Compound; System; Theory; Remark; Result
vacancy-compensated Sc-doped Pca2₁ ZrO2, Sc on 6.25% of cation sites and vacancies on 1.56% of O sites; (111) film, equibiaxial strain +3%, one SQS realization, cell contents Zr30Sc2O63; r2SCAN+rVV10; the polar phase is strongly distorted; "mean Born charge of scandium 3.95 e; mean Born charge of zirconium 5.34 e; mean Born charge of oxygen -2.67 e"
polar orthorhombic (Pca21) ZrO2 with Sc on 6.25% of the cation sites and V on 6.25% of the cation sites; cell and ions relaxed to zero stress, single Zr28Sc2V2O64 SQS cell; r2SCAN+rVV10; -; "mean Born charge of scandium 4.14 e; mean Born charge of zirconium 5.41 e; mean Born charge of vanadium 5.71 e; mean Born charge of oxygen -2.68 e"
GaN (wurtzite), Sc content 58.3% of cation sites; cell and ions relaxed to zero stress, single Sc28Ga20N48 SQS cell; r2SCAN+rVV10; -; "mean Born effective charge of Sc, ⊥ c 3.09 e; average cc component of the Born effective charge tensor of Sc 3.43 e; mean Born effective charge of Ga, ⊥ c 2.82 e; average cc component of the Born effective charge tensor of Ga 2.94 e; mean Born effective charge of N, ⊥ c -2.98 e; average cc component of the Born effective charge tensor of N -3.22 e"
polar orthorhombic (Pca21) HfO2 with Sc on 12.5% of the cation sites and F on 6.25% of the anion sites; stress-free, one quasi-random Hf28Sc4O60F4 cell; r2SCAN+rVV10; -; "mean Born charge of scandium 3.94 e; mean Born charge of hafnium 5.14 e; mean Born charge of oxygen -2.56 e; mean Born charge of fluorine -1.53 e"
t-Hf0.5Zr0.5O2:Sc (P42/nmc) with 6.25% Sc on the cation sublattice and 1.56% charge-compensating V_O on the O sublattice; epitaxially strained to the (001) plane of the polar phase at 0% biaxial strain, in its own lowest-energy orientation, single Hf15Zr15Sc2O63 SQS; r2SCAN+rVV10; -; "mean Born charge of scandium 3.95 e; mean Born charge of hafnium 5.26 e; mean Born charge of zirconium 5.37 e; mean Born charge of oxygen -2.65 e"
monoclinic (P21/c) HfO2 with Sc on 6.25% of the cation sites and compensating vacancies on 1.56% of the O sites; clamped to the polar phase's (001) plane at +1% biaxial strain, in its own lowest orientation, one quasi-random Hf30Sc2O63 cell; r2SCAN+rVV10; -; "mean Born charge of scandium 3.85 e; mean Born charge of hafnium 5.10 e; mean Born charge of oxygen -2.55 e"
polar orthorhombic (Pca21) ZrO2 with Sc on 9.38% of the cation sites and V on 9.38% of the cation sites; stress-free, one quasi-random Zr26Sc3V3O64 cell; r2SCAN+rVV10; -; "mean Born charge of scandium 4.09 e; mean Born charge of zirconium 5.42 e; mean Born charge of vanadium 5.57 e; mean Born charge of oxygen -2.65 e"
monoclinic (P21/c) HfO2 where Sc occupies 3.12% of the cation sites and H occupies 1.56% of the anion sites; cell and ions relaxed to zero stress, single Hf31ScO63H SQS cell; r2SCAN+rVV10; -; "mean Born charge of scandium 3.88 e; mean Born charge of hafnium 5.12 e; mean Born charge of oxygen -2.57 e; mean Born charge of hydrogen -0.90 e"